First-principles data

| Crystal | Symmetry | System | Theory | Remark | Surface energy [J/m²] |
|---|---|---|---|---|---|
| (010) Cd4CaSrSb4 surface | C2/m | 4.7 Å film | AM05 | doubtful: it includes the strain energy of another functional's geometry | 0.48 |